| Compound | Case | Theory | Remark | Quadrupole coupling constant CQ(²⁷Al) [MHz] | Atomic spin population (Voronoi partitioning) [electrons] |
|---|---|---|---|---|---|
| theta-alumina | (N_O + Mg_Al) complex, charge +1, spin 1/2, on the O site with 3 Al at a mean 1.83 Å and the Al site with 6 O at a mean 1.93 Å, about C1 symmetry, nucleus: Al with 5 O at 1.87 to 1.93 Å and 1 N at 2.10 Å, 2.1 Å from the atom with the most spin | r²SCAN on HSE06 geometries | - | 3.27 | -0.002 |
| aluminum nitride (AlN) | (Zr_Al + O_N) complex, charge 0, spin 1, about Cs symmetry, nucleus: Al with 1 O at 1.82 Å and 3 N at 1.85 to 1.88 Å, 3.21 Å from the atom with the most spin, mean of 2 alike | PBEsol on HSE06 geometries | the ground state is unsure | 8.87 | 0.011 |